{"formula": "reaction MoOF4(g) + 5/2 SiH(CH3)3(g) → Mo(s) + 2 SiF(CH3)3(g) + 1/2 SiF4(g) + CO(g) + 5/2 H2(g) + 1/2 CH4(g)", "xc": "rev-vdW-DF2", "remark": "this method missed its lab check, putting depositions too far uphill", "electronic reaction energy [eV]": -1.69, "reaction free energy with each gas at 1 bar (200 °C) [eV]": -3.69, "reaction free energy with each gas at 1 bar (300 °C) [eV]": -4.04, "reaction free energy with each gas at 1 bar (400 °C) [eV]": -4.39}
{"formula": "reaction Ru(EtCp)(dmpd)(g) + 14 NH3(g) → Ru(s) + 14 HCN(g) + 24 H2(g)", "case": "dmpd: 2,4-dimethylpentadienyl", "xc": "RPBE//rev-vdW-DF2", "remark": "this method missed its lab check, putting depositions too far uphill", "electronic reaction energy [eV]": 28.67, "reaction free energy with each gas at 1 bar (200 °C) [eV]": 8.38, "reaction free energy with each gas at 1 bar (300 °C) [eV]": 5.30, "reaction free energy with each gas at 1 bar (400 °C) [eV]": 2.17}
{"formula": "reaction Rh(cod)Cp(g) + 13 NH3(g) → Rh(s) + 13 HCN(g) + 43/2 H2(g)", "case": "cod: 1,5-cyclooctadiene", "xc": "rev-vdW-DF2", "remark": "this method missed its lab check, putting depositions too far uphill", "electronic reaction energy [eV]": 27.81, "reaction free energy with each gas at 1 bar (200 °C) [eV]": 9.46, "reaction free energy with each gas at 1 bar (300 °C) [eV]": 6.68, "reaction free energy with each gas at 1 bar (400 °C) [eV]": 3.83}
{"formula": "reaction Ir(C2H4)2(acac)(g) + 1/2 chd(g) → Ir(s) + Hacac(g) + 1/2 C6H6(g) + 2 C2H4(g)", "case": "Hacac: acetylacetone (enol), acac: acetylacetonate, chd: 1,3-cyclohexadiene", "xc": "rev-vdW-DF2", "remark": "this method missed its lab check, putting depositions too far uphill", "electronic reaction energy [eV]": -0.60, "reaction free energy with each gas at 1 bar (200 °C) [eV]": -2.27, "reaction free energy with each gas at 1 bar (300 °C) [eV]": -2.59, "reaction free energy with each gas at 1 bar (400 °C) [eV]": -2.90}
{"formula": "reaction NiCp(NO)(g) + 2 SiH3N(CH3)2(g) → NiSi2(s) + CpH(g) + 2 CH3NCH2(g) + 7/2 H2(g) + NO(g)", "xc": "r2SCAN+rVV10//rev-vdW-DF2", "remark": "this method missed its lab check, putting depositions too far uphill", "electronic reaction energy [eV]": 2.67, "reaction free energy with each gas at 1 bar (200 °C) [eV]": -0.51, "reaction free energy with each gas at 1 bar (300 °C) [eV]": -1.08, "reaction free energy with each gas at 1 bar (400 °C) [eV]": -1.65}